Within r2SCAN + spin-orbit coupling, holes in Sr5CaO6 (C2/m) is found to have a Seebeck coefficient at 300 K (doping 1e+18 per cm³) of 705 μV/K, a Seebeck coefficient at 300 K (doping 1e+19 per cm³) of 508 μV/K, a Seebeck coefficient at 300 K (doping 1e+20 per cm³) of 319 μV/K and a Seebeck coefficient at 300 K (doping 1e+21 per cm³) of 165 μV/K.
Within r2SCAN + spin-orbit coupling, electrons in AgIn3Se5 (P1) is found to have a Seebeck coefficient at 300 K (doping 1e+18 per cm³) of -228 μV/K, a Seebeck coefficient at 300 K (doping 1e+19 per cm³) of -81 μV/K and a Seebeck coefficient at 300 K (doping 1e+20 per cm³) of -24 μV/K.
Within r2SCAN + spin-orbit coupling, holes in the valence band of ZnTa₂O₆ (Imm2) is found to have a Seebeck coefficient at 300 K (doping 1e+18 per cm³) of 658 μV/K, a Seebeck coefficient at 300 K (doping 1e+19 per cm³) of 461 μV/K, a Seebeck coefficient at 300 K (doping 1e+20 per cm³) of 266 μV/K and a Seebeck coefficient at 300 K (doping 1e+21 per cm³) of 93 μV/K.
Within r2SCAN + spin-orbit coupling, holes in the valence band of BaTa₂O₃(AsO₄)₂ (R-3m) is found to have a Seebeck coefficient at 300 K (doping 1e+18 per cm³) of 739 μV/K, a Seebeck coefficient at 300 K (doping 1e+19 per cm³) of 540 μV/K, a Seebeck coefficient at 300 K (doping 1e+20 per cm³) of 343 μV/K and a Seebeck coefficient at 300 K (doping 1e+21 per cm³) of 148 μV/K.
Within r2SCAN + spin-orbit coupling, conduction electrons in SrTeO₃·H₂O (P2₁/c) is found to have a Seebeck coefficient at 300 K (doping 1e+18 per cm³) of -586 μV/K, a Seebeck coefficient at 300 K (doping 1e+19 per cm³) of -388 μV/K, a Seebeck coefficient at 300 K (doping 1e+20 per cm³) of -202 μV/K and a Seebeck coefficient at 300 K (doping 1e+21 per cm³) of -74 μV/K.
Holes in the valence band of Bi₂AsS₂ (C2/m) was studied in HSE06 + spin-orbit coupling, where its Seebeck coefficient at 300 K (doping 1e+18 per cm³) equals 176 μV/K, its Seebeck coefficient at 300 K (doping 1e+19 per cm³) equals 167 μV/K and its Seebeck coefficient at 300 K (doping 1e+20 per cm³) equals 43 μV/K.
Conduction electrons in BaCaAs₂O₇ (P-1) was studied in r2SCAN + spin-orbit coupling, where its Seebeck coefficient at 300 K (doping 1e+18 per cm³) equals -405 μV/K, its Seebeck coefficient at 300 K (doping 1e+19 per cm³) equals -214 μV/K and its Seebeck coefficient at 300 K (doping 1e+20 per cm³) equals -70 μV/K.
Within r2SCAN + spin-orbit coupling, conduction electrons in hexagonal Ga₂S₃ is found to have a Seebeck coefficient at 300 K (doping 1e+18 per cm³) of -334 μV/K, a Seebeck coefficient at 300 K (doping 1e+19 per cm³) of -152 μV/K, a Seebeck coefficient at 300 K (doping 1e+20 per cm³) of -51 μV/K and a Seebeck coefficient at 300 K (doping 1e+21 per cm³) of -44 μV/K.
Within HSE06 + spin-orbit coupling, electrons in SrCa4O5 (C2/m) is found to have a Seebeck coefficient at 300 K (doping 1e+18 per cm³) of -524 μV/K, a Seebeck coefficient at 300 K (doping 1e+19 per cm³) of -327 μV/K, a Seebeck coefficient at 300 K (doping 1e+20 per cm³) of -146 μV/K and a Seebeck coefficient at 300 K (doping 1e+21 per cm³) of -40 μV/K.
Within HSE06 + spin-orbit coupling, holes in the valence band of Cu₂CdGeTe₂S₂ (C2) is found to have a Seebeck coefficient at 300 K (doping 1e+18 per cm³) of 404 μV/K, a Seebeck coefficient at 300 K (doping 1e+19 per cm³) of 221 μV/K, a Seebeck coefficient at 300 K (doping 1e+20 per cm³) of 109 μV/K and a Seebeck coefficient at 300 K (doping 1e+21 per cm³) of 56 μV/K.
Conduction electrons in Ba₅P₄ (Cmce) was studied in HSE06 + spin-orbit coupling, where its Seebeck coefficient at 300 K (doping 1e+18 per cm³) equals -704 μV/K, its Seebeck coefficient at 300 K (doping 1e+19 per cm³) equals -506 μV/K, its Seebeck coefficient at 300 K (doping 1e+20 per cm³) equals -310 μV/K and its Seebeck coefficient at 300 K (doping 1e+21 per cm³) equals -127 μV/K.
Conduction electrons in CsC₂N₅ (C2/c) was studied in HSE06 + spin-orbit coupling, where its Seebeck coefficient at 300 K (doping 1e+18 per cm³) equals -690 μV/K, its Seebeck coefficient at 300 K (doping 1e+19 per cm³) equals -491 μV/K, its Seebeck coefficient at 300 K (doping 1e+20 per cm³) equals -294 μV/K and its Seebeck coefficient at 300 K (doping 1e+21 per cm³) equals -109 μV/K.